## tetragonal AlNi [P4/mmm, No. 123]
DFT-PBEsol results
crystallographic density Dx: 6.068 g/cm³
⟨dNN⟩: 2.479 angstrom
mean bond length at the Al site for 12-fold coordination: 2.604 angstrom
mean bond length at the Ni site for 12-fold coordination: 2.604 angstrom
experimental value: AlNi (Pm-3m): density 5.86 g/cm³

## MnFePt6 [Fm-3m]
DFT-PBEsol results
remark: not the ground state
crystallographic density Dx: 18.41 g/cm³
⟨dNN⟩: 2.734 angstrom
length of lattice vector a: 7.732 angstrom
mean bond length at the Pt site for 12-fold coordination: 2.734 angstrom